Calculated properties

When cubic SbRuO3 (Pm-3m, No. 221) is calculated with PBEsol (remark: doubtful), the reflectance at 589 nm is 56.55 %, the refractive index at 589 nm is 1.561 and the extinction coefficient at 589 nm is 2.795.